Calculations on HfZrO4 (space group Pc) with DFT (r2SCAN) yield an electron band mass of 1.53 mₑ.

Calculations on CoPt (space group R-3m, No. 166) with DFT (PBE) yield a magnetic moment of 1.0 μB per atom. In the lab, CoPt (L1_0, P4/mmm) shows a saturation moment per atom of 0.95 μB (sample only partially ordered, neutron diffraction).

Calculations on InGaS₂Te (space group Imm2, No. 44) with PBE0 yield a calculated lowest direct band-gap energy E_dir of 3.436 eV.

With DFT (PBE), we obtain for ordered Mg₀.₅Zn₀.₅F₂ (space group I4₁/amd, No. 141) (at 7.5 GPa) a calculated band gap of 4.7 eV.

Calculations on ordered Sc₀.₅Ga₀.₅N (space group P2/m, No. 10) with PET-OMAD-S (machine-learned potential) yield an atomic volume of 10 A^3/atom.

With PET-OMAD-S (machine-learned potential), we obtain for Sc₂BAlN₄ (space group P4/mmm, No. 123) an atomic volume of 10 A^3/atom.

Calculations on ordered Sn₀.₅Ge₀.₅Te (space group Pmn2₁, No. 31) with rev-vdW-DF2 yield a ρ of 6.180 g/cm3, a mean NN distance of 2.886 Å, a unit-cell parameter a of 4.317 Å, a cell length b of 11.96 Å, a cell parameter along the c axis of 4.648 Å and an average nearest-neighbor distance at the 3-coordinate Te site of 2.915 Å.

With PBE+D3(BJ), we obtain for TiSnS3Se (space group P3m1) an atomic volume of 21 A^3/atom.